DFT results

Sr2ZnFeO6 in No. 225 by r²SCAN+U => unscreened plasma energy of the conduction electrons 2.20 eV, ħω of the lowest plasmon 4.65 eV, photon-energy span of the clear window above the plasmon 0.00 eV, quasi-static Q_LSPR (−ε_1/ε_2) at 633 nm 0.05, fraction of incident sunlight absorbed by an opaque specimen 65 %, visible transmittance T_vis at a film thickness of 10 nm 50 %